First-principles data

Crystal & Space group & Case & Functional & DOS within ~0.2 eV of E$_{F}$ [states/eV per atom] & Direction-averaged in-plane stress σ$_{ip}$ (positive for tension) [GPa] \\
\hline
Ta2Si3C4Ge & I-4m2 & -4.5% biaxial strain in the (110) plane & MS-PBEl & 0.523 & -9.930 \\